Simulation summary

compound & symmetry & system & theory & surface energy [J/m2] \\
\hline
HfFe2Ge & Fm-3m & (110) surface, 16.7 Å film & MACE-MPA-0 (machine-learned potential) & 1.76 \\
hexagonal PtPd & P-6m2 & (11-20) face, 9.5 Å film & PBEsol & 2.08 \\